| Compound | Space group | System | Functional | Remark | Result |
|---|---|---|---|---|---|
| MnFeCo4Ga2 | R3m | R3m order with 75% unlike pairs | MACE-MPA-0 (machine-learned potential) | - | bulk modulus B 182 GPa |
| Sn2SSe | - | sheet, +2.25% biaxial strain in its plane | SCAN | - | CBM depth below vacuum 3.35 eV |
| LuCu4Al8 | I4/mmm | - | rVV10 | - | average volume per atom 15.2 A^3/atom |
| AlPd₂Pt | P4/mmm, No. 123 | - | PBEsol | - | density of electronic states g(E) within roughly 0.2 eV on either side of the Fermi level 0.788 states/eV per atom; mean magnitude of the group velocity on the Fermi surface 3.659 10⁵ m/s; G_VRH 76.41 GPa; isotropic Young's modulus in the Voigt–Reuss–Hill (VRH) scheme 204.6 GPa; C11 271.6 GPa; C12 181.0 GPa |
| CdCu₂SiS₂Se₂ | C2, No. 5 | - | r2SCAN+D4+SOC | - | hole conductivity effective mass (directional harmonic mean) 0.424 m0 |
| C₁₈Cl₁₂ | C2/c, No. 15 | - | LDA | doubtful: it includes the strain energy of another functional's geometry | enthalpy of formation -0.01 eV per atom |
| ZnWO4 | P2/c | at 5 GPa | r²SCAN | doubtful | hole conductivity effective mass (directional harmonic mean) 1.619 m0 |
| HgPb₂O₂Cl₂ | C2/m, No. 12 | (010) biaxial strain, ε = -1.2% | rev-vdW-DF2 | - | calculated bandgap energy 2.12 eV |
| BeHgCuSe3 | Imm2 | - | HSE06 | - | density of electronic states g(E) within roughly 0.2 eV on either side of the Fermi level 0.206 states/eV per atom |
| Ag2GeTe3 | Cmc21 | - | HSE06 | - | longest Te bond length in the first coordination shell 2.820 Å |
| GaSb | Pa3̄, No. 205 | (111) biaxial strain, ε = -0.8% | r²SCAN | - | average volume per atom 26.2 A^3/atom |
| BiAg₂SbO₄ | C2, No. 5 | at the lattice parameters of K₂BiSbO₄ | GW (G0W0@HSE06) | - | calculated minimum direct energy gap 2.516 eV |